Calculations on Cs₂Se₃S₂ (Cmc2₁, #36) with r2SCAN+rVV10 yield a change of the mean refractive index with pressure of 55.81 10⁻³ per GPa, a largest stress-optic coefficient of 146.98 per TPa, a largest acousto-optic figure of merit for longitudinal sound of 396.62 10⁻¹⁵ s³/kg and a largest Brillouin figure n⁷p²/ρv of 4770 10⁻⁹ m² s/kg.